1. alpha-germanium: HSE06 calculated E$_g$ 0.30 eV
2. MnCoAs in F-43m, No. 216: PET-OMat-S (machine-learned potential) K$_0$ 137 GPa
3. AlGaPAs in Pmm2, No. 25, superlattice with a 1 + 1 repeat: GFN1-xTB (tight binding) cell volume per atom 22.2 Å³ per atom
4. Co$_2$Cu$_2$AlIn in P3m1, No. 156, superlattice with a 1 + 1 repeat: PBEsol net magnetic moment μ 0.44 μ_B/atom
5. TiMoS4 in P-6m2: LDA (remark: doubtful) electronic density of states near the Fermi level (within about 0.4 eV) 0.239 states/eV per atom
6. Mo$_4$NiPtAg$_2$ in Pmm2, No. 25, superlattice with a 2 + 2 repeat: EAM (force field) cell volume per atom 16.4 Å³ per atom
7. Co$_2$Pt$_3$Ni$_3$ in Pmmm, No. 47: PET-OMat-S (machine-learned potential) heat of formation -0.07 eV/atom
8. WS$_2$ (tungsten disulphide), two-dimensional structure, bilayer, 180° twist, S above a hollow site: HSE06 EA 3.83 eV